With r²SCAN with a full core hole, we obtain for an O atom (neighbours Zn at 1.96 Å (which has 4 O), Zn at 1.99 Å (4 O), Zn at 2.06 Å (5 O), In at 2.12 Å (5 O)) in a-In-Zn-O (cation ratio In:Zn = 1:3) (defect-free quenched configuration #2, spectral broadening 1 eV, measured ZnO peak used as the energy calibration standard) (remark: not checked against measurements; a learned potential made the glass) a σ_peak (O K-edge absorption, 1st of 2 peaks) of 0.96 Mb and an oxygen K-edge photoabsorption cross section at peak 2 of 2 of 0.71 Mb.

Calculations on an O atom (of a hydroxyl; neighbours Ga at 1.89 Å (which has 5 O), In at 2.08 Å (5 O); H at 1.013 Å; 1.01 Å from the defect) at interstitial H (charge +1; as a hydroxyl; nearest metals Ga at 2.5 Å, In at 2.6 Å, In at 2.7 Å, In at 2.9 Å and Ga at 2.9 Å) in InGaZnO4 with an amorphous structure (1 eV broadening, energies calibrated against the measured ZnO peak) with r²SCAN with half a core hole (remark: not checked against measurements; a learned potential made the glass; includes a lasting rearrangement of the glass) yield a σ_peak (O K-edge absorption, 1st of 2 peaks) of 0.91 Mb and an oxygen K-edge photoabsorption cross section at peak 2 of 2 of 1.26 Mb.

With r²SCAN with half a core hole, we obtain for an O atom (neighbours In at 2.08 Å (which has 4 O), In at 2.19 Å (4 O), In at 2.24 Å (5 O), In at 2.29 Å (7 O); 2.55 Å from the defect) at an O vacancy (charge 0; the missing O was bonded to 3 In; nearest metals In at 1.8 Å, In at 1.8 Å, In at 2.5 Å, In at 3.4 Å and In at 3.7 Å) in In2O3 with an amorphous structure (1 eV broadening, energies calibrated against the measured ZnO peak) (remark: not checked against measurements; a learned potential made the glass) a σ_peak (O K-edge absorption, 1st of 4 peaks) of 1.20 Mb, an oxygen K-edge photoabsorption cross section at peak 2 of 4 of 0.87 Mb, an O K-edge absorption cross section at the 3rd of 4 peaks of 0.72 Mb and a photoabsorption cross-section σ at O K-edge peak 4 of 4 of 0.55 Mb.

Calculations on an O atom (neighbours Ga at 1.82 Å (which has 4 O), Zn at 1.94 Å (4 O), In at 2.10 Å (5 O)) in In-Ga-Zn oxide (amorphous, 1:1:2 metal atomic ratio) (defect-free quenched configuration #2, spectral broadening 1 eV, measured ZnO peak used as the energy calibration standard) with r²SCAN with half a core hole (remark: not checked against measurements; a learned potential made the glass) yield a σ_peak (O K-edge absorption, 1st of 2 peaks) of 1.13 Mb and an oxygen K-edge photoabsorption cross section at peak 2 of 2 of 0.74 Mb.

Calculations on the mean spectrum of 8 random O atoms in a-In-Ga-O (cation ratio In:Ga = 1:1) (defect-free quenched configuration #3, spectral broadening 1 eV, measured ZnO peak used as the energy calibration standard) with r²SCAN with half a core hole (remark: not checked against measurements; a learned potential made the glass) yield a σ_peak (O K-edge absorption, 1st of 4 peaks) of 0.99 Mb, an oxygen K-edge photoabsorption cross section at peak 2 of 4 of 0.97 Mb, an O K-edge absorption cross section at the 3rd of 4 peaks of 0.89 Mb and a photoabsorption cross-section σ at O K-edge peak 4 of 4 of 0.42 Mb.

With r²SCAN with half a core hole, we obtain for the mean spectrum of 8 random O atoms in In-Ga-Zn oxide (amorphous, 1:3:2 metal atomic ratio) (defect-free quenched configuration #3, spectral broadening 1 eV, measured ZnO peak used as the energy calibration standard) (remark: not checked against measurements; a learned potential made the glass) a σ_peak (O K-edge absorption, 1st of 3 peaks) of 0.99 Mb, an oxygen K-edge photoabsorption cross section at peak 2 of 3 of 0.90 Mb and an O K-edge absorption cross section at the 3rd of 3 peaks of 0.85 Mb.

Calculations on an O atom (neighbours Ga at 1.82 Å (which has 4 O), Zn at 1.88 Å (4 O), In at 2.21 Å (6 O)) in In-Ga-Zn oxide (amorphous, 1:1:4 metal atomic ratio) (defect-free quenched configuration #2, spectral broadening 1 eV, measured ZnO peak used as the energy calibration standard) with r²SCAN with half a core hole (remark: not checked against measurements; a learned potential made the glass) yield a σ_peak (O K-edge absorption, 1st of 3 peaks) of 1.11 Mb, an oxygen K-edge photoabsorption cross section at peak 2 of 3 of 1.21 Mb and an O K-edge absorption cross section at the 3rd of 3 peaks of 0.50 Mb.

Calculations on an O atom (neighbours Ga at 1.82 Å (which has 4 O), Zn at 1.91 Å (4 O), In at 2.18 Å (6 O)) in amorphous In-Ga-Zn oxide (In:Ga:Zn = 2:1:1) (defect-free, quenched sample 3, 1 eV broadening, energy scale calibrated to ZnO's measured peak) with r²SCAN with half a core hole (remark: not checked against measurements; a learned potential made the glass) yield a σ_peak (O K-edge absorption, 1st of 4 peaks) of 0.80 Mb, an oxygen K-edge photoabsorption cross section at peak 2 of 4 of 0.95 Mb, an O K-edge absorption cross section at the 3rd of 4 peaks of 1.17 Mb and a photoabsorption cross-section σ at O K-edge peak 4 of 4 of 0.45 Mb.